Simulation summary

magnesium monoxide (Fm-3m, no. 225), Pd_Mg center, charge +1, spin 1/2, about D4h symmetry, nucleus: Mg with 6 O at 2.07 to 2.20 Å, 4.24 Å from the atom with the most spin, mean of 4 alike
functional: r2SCAN on HSE06 geometries
remark: the isotropic part lacks core polarization
isotropic HFCC of magnesium-25: -0.64 MHz
axial component b of the ²⁵Mg hyperfine tensor (A_∥ = A_iso + 2b): -0.11 MHz